DFT results

Formula & Symmetry & Case & Functional & Remark & Result & experiment \\
\hline
MnS & Fm-3m & - & HSE06 & not the ground state & Poisson's ratio (Voigt–Reuss–Hill average) 0.273; polycrystalline longitudinal sound velocity 6.071 km/s; polycrystalline transverse sound velocity 3.391 km/s; Debye temperature (elastic) 428.8 K & Debye temperature = 299 K (diffraction, divalent-ion scattering factors, X-ray Debye-Waller factors) \\
cubic NiRb$_{3}$H$_{6}$ & Fm$\bar{3}$m, No. 225 & - & PBEsol & doubtful & Poisson's ratio (Voigt–Reuss–Hill average) 0.276; polycrystalline longitudinal sound velocity 3.195 km/s; polycrystalline transverse sound velocity 1.778 km/s; Debye temperature (elastic) 235.5 K & - \\
cubic ZnKRbTe & F$\bar{4}$3m, No. 216 & - & AM05+U & - & Poisson's ratio (Voigt–Reuss–Hill average) 0.245; polycrystalline longitudinal sound velocity 2.591 km/s; polycrystalline transverse sound velocity 1.506 km/s; Debye temperature (elastic) 149.0 K & - \\
AlYZn2 & Fm-3m & - & LDA & - & Poisson's ratio (Voigt–Reuss–Hill average) 0.387; polycrystalline longitudinal sound velocity 4.356 km/s; polycrystalline transverse sound velocity 1.869 km/s; Debye temperature (elastic) 245.0 K & - \\
KHgCl3 & Pm-3m & - & r2SCAN & - & Poisson's ratio (Voigt–Reuss–Hill average) 0.357; polycrystalline longitudinal sound velocity 3.513 km/s; polycrystalline transverse sound velocity 1.657 km/s; Debye temperature (elastic) 180.2 K & - \\
cubic TiCaS$_{3}$ & Pm$\bar{3}$m, No. 221 & - & LDA & - & Poisson's ratio (Voigt–Reuss–Hill average) 0.337; polycrystalline longitudinal sound velocity 6.516 km/s; polycrystalline transverse sound velocity 3.233 km/s; Debye temperature (elastic) 397.8 K & - \\
cubic Ir$_{4}$YMg & F$\bar{4}$3m, No. 216 & - & PBEsol & - & Poisson's ratio (Voigt–Reuss–Hill average) 0.352; polycrystalline longitudinal sound velocity 4.630 km/s; polycrystalline transverse sound velocity 2.211 km/s; Debye temperature (elastic) 288.6 K & - \\
MoCu3Te4 & P-43m & - & PBEsol & - & Poisson's ratio (Voigt–Reuss–Hill average) 0.275; polycrystalline longitudinal sound velocity 3.024 km/s; polycrystalline transverse sound velocity 1.684 km/s; Debye temperature (elastic) 193.6 K & - \\
B1 BeO & - & - & optPBE-vdW & - & Poisson's ratio (Voigt–Reuss–Hill average) 0.263 & BeO (P63mc): Poisson's ratio = 0.26 (ceramic, 99.5% BeO) \\
cubic Hf$_{4}$BN$_{3}$ & Pm$\bar{3}$m, No. 221 & - & r2SCAN & - & Poisson's ratio (Voigt–Reuss–Hill average) 0.213; polycrystalline longitudinal sound velocity 6.160 km/s; polycrystalline transverse sound velocity 3.721 km/s; Debye temperature (elastic) 534.7 K & - \\
cubic ZnMgRb$_{2}$F$_{6}$ & Fm$\bar{3}$m, No. 225 & - & PBEsol & - & Poisson's ratio (Voigt–Reuss–Hill average) 0.272; polycrystalline longitudinal sound velocity 5.328 km/s; polycrystalline transverse sound velocity 2.981 km/s; Debye temperature (elastic) 413.8 K & - \\
cubic W$_{2}$Ta & Fd$\bar{3}$m, No. 227 & - & LDA & - & Poisson's ratio (Voigt–Reuss–Hill average) 0.370; polycrystalline longitudinal sound velocity 4.671 km/s; polycrystalline transverse sound velocity 2.120 km/s; Debye temperature (elastic) 278.3 K & - \\
A15 SnMo$_{3}$ & Pm$\bar{3}$n, No. 223 & - & PBEsol & - & Poisson's ratio (Voigt–Reuss–Hill average) 0.295; polycrystalline longitudinal sound velocity 6.081 km/s; polycrystalline transverse sound velocity 3.279 km/s; Debye temperature (elastic) 430.2 K & - \\
cubic ZnRu$_{2}$Mo & Fm$\bar{3}$m, No. 225 & - & HSE06 & - & Poisson's ratio (Voigt–Reuss–Hill average) 0.305; polycrystalline longitudinal sound velocity 6.341 km/s; polycrystalline transverse sound velocity 3.357 km/s; Debye temperature (elastic) 465.2 K & - \\
C15 Ir$_{2}$Sc & Fd$\bar{3}$m, No. 227 & on the lattice of UIr2 & PBEsol+D3(BJ) & - & Poisson's ratio (Voigt–Reuss–Hill average) 0.286; polycrystalline longitudinal sound velocity 4.952 km/s; polycrystalline transverse sound velocity 2.712 km/s; Debye temperature (elastic) 352.8 K & - \\
orthorhombic TiOF$_{2}$ & Cmmm, No. 65 & on the lattice of NbOF2 & r2SCAN & doubtful: two programs disagree under PBEsol & Poisson's ratio (Voigt–Reuss–Hill average) 0.178 & - \\
ScMnPt2 & P4/mmm & - & PBEsol & - & Poisson's ratio (Voigt–Reuss–Hill average) 0.299; polycrystalline longitudinal sound velocity 4.708 km/s; polycrystalline transverse sound velocity 2.522 km/s; Debye temperature (elastic) 337.4 K & - \\
BaBiO3 & Pm-3m & at 2 GPa & PBEsol & - & Poisson's ratio (Voigt–Reuss–Hill average) 0.285; polycrystalline longitudinal sound velocity 5.178 km/s; polycrystalline transverse sound velocity 2.841 km/s; Debye temperature (elastic) 371.6 K & - \\
half-Heusler NiScSb & - & - & PBEsol & - & Poisson's ratio (Voigt–Reuss–Hill average) 0.237; polycrystalline longitudinal sound velocity 5.599 km/s; polycrystalline transverse sound velocity 3.286 km/s; Debye temperature (elastic) 412.0 K & - \\
cubic Zr$_{2}$Lu$_{2}$S$_{7}$ & Fd$\bar{3}$m, No. 227 & - & PBEsol & - & Poisson's ratio (Voigt–Reuss–Hill average) 0.366; polycrystalline longitudinal sound velocity 4.785 km/s; polycrystalline transverse sound velocity 2.197 km/s; Debye temperature (elastic) 261.8 K & - \\
IrAg7 & Fm-3m & on the lattice of IrPd7 & PBEsol & - & Poisson's ratio (Voigt–Reuss–Hill average) 0.388; polycrystalline longitudinal sound velocity 5.017 km/s; polycrystalline transverse sound velocity 2.146 km/s; Debye temperature (elastic) 296.5 K & - \\
cubic NbAlPb$_{2}$O$_{6}$ & Fm$\bar{3}$m, No. 225 & - & LDA & - & Poisson's ratio (Voigt–Reuss–Hill average) 0.282; polycrystalline longitudinal sound velocity 6.105 km/s; polycrystalline transverse sound velocity 3.365 km/s; Debye temperature (elastic) 493.0 K & - \\
Hf3Al & Pm-3n & - & PBEsol & - & Poisson's ratio (Voigt–Reuss–Hill average) 0.277; polycrystalline longitudinal sound velocity 4.076 km/s; polycrystalline transverse sound velocity 2.263 km/s; Debye temperature (elastic) 276.8 K & - \\
orthorhombic ZnHg$_{3}$S$_{4}$ & Amm2, No. 38 & on the lattice of Hg3ZnSe4 & Stillinger-Weber (force field) & - & Poisson's ratio (Voigt–Reuss–Hill average) 0.279; polycrystalline longitudinal sound velocity 3.708 km/s; polycrystalline transverse sound velocity 2.053 km/s; Debye temperature (elastic) 227.8 K & - \\
cubic AlIr$_{2}$Sc & Fm$\bar{3}$m, No. 225 & on the lattice of ScIr2Cd & PBEsol & - & Poisson's ratio (Voigt–Reuss–Hill average) 0.247; polycrystalline longitudinal sound velocity 4.596 km/s; polycrystalline transverse sound velocity 2.663 km/s; Debye temperature (elastic) 348.1 K & - \\
cubic Ag$_{3}$LaO$_{4}$ & Pm$\bar{3}$n, No. 223 & - & PBEsol & - & Poisson's ratio (Voigt–Reuss–Hill average) 0.410; polycrystalline longitudinal sound velocity 4.779 km/s; polycrystalline transverse sound velocity 1.870 km/s; Debye temperature (elastic) 262.1 K & - \\
CaFe2B2 & I4/mmm & - & r2SCAN & - & Poisson's ratio (Voigt–Reuss–Hill average) 0.216; polycrystalline longitudinal sound velocity 6.415 km/s; polycrystalline transverse sound velocity 3.861 km/s; Debye temperature (elastic) 540.7 K & - \\
cubic Ir$_{3}$Ru & Pm$\bar{3}$m, No. 221 & on the lattice of FeIr3 & PBEsol & - & Poisson's ratio (Voigt–Reuss–Hill average) 0.247; polycrystalline longitudinal sound velocity 6.463 km/s; polycrystalline transverse sound velocity 3.748 km/s; Debye temperature (elastic) 524.3 K & - \\
cubic AgSr$_{2}$Sb & Fm$\bar{3}$m, No. 225 & - & r2SCAN & - & Poisson's ratio (Voigt–Reuss–Hill average) 0.232; polycrystalline longitudinal sound velocity 3.579 km/s; polycrystalline transverse sound velocity 2.115 km/s; Debye temperature (elastic) 221.3 K & - \\
cubic RhMnTiGe & F$\bar{4}$3m, No. 216 & - & HSE06 & - & Poisson's ratio (Voigt–Reuss–Hill average) 0.252; polycrystalline longitudinal sound velocity 6.771 km/s; polycrystalline transverse sound velocity 3.901 km/s; Debye temperature (elastic) 548.1 K & - \\
HfPt3 & Pm-3m & on the lattice of CrPt3 & HSE12s & - & Poisson's ratio (Voigt–Reuss–Hill average) 0.300; polycrystalline longitudinal sound velocity 5.200 km/s; polycrystalline transverse sound velocity 2.778 km/s; Debye temperature (elastic) 376.0 K & - \\
cubic PdRhMo$_{6}$ & Pm$\bar{3}$, No. 200 & - & PBEsol & - & Poisson's ratio (Voigt–Reuss–Hill average) 0.353; polycrystalline longitudinal sound velocity 6.050 km/s; polycrystalline transverse sound velocity 2.881 km/s; Debye temperature (elastic) 391.0 K & - \\